Simulation summary

1. gas-phase dissociation MoCp(CO)(NO)⁺ → MoCp(NO)⁺ + CO: ωB97M-V//ωB97X-D3(BJ) (remark: not checked against measurements; the double hybrid and the other functionals disagree; spin-contaminated) energy of dissociation at 0 K 1.41 eV
2. gas-phase dissociation CH3CO⁺ → CH2=C=O⁺ + H, parent molecule: acetyl radical: ωB97M-V//ωB97X-D3(BJ) (remark: not checked against measurements) energy of dissociation at 0 K 4.39 eV
3. gas-phase dissociation Sn(tBu)⁻ → Sn⁻ + tBu: ωB97M-V//ωB97X-D3(BJ) (remark: not checked against measurements) energy of dissociation at 0 K 1.64 eV
4. the gas-phase dissociation TeH(vinyl)⁻ → Te(vinyl) + H⁻: ωB97M-V//ωB97X-D3(BJ) (remark: not checked against measurements; the ion is at best metastable) energy of dissociation at 0 K 1.55 eV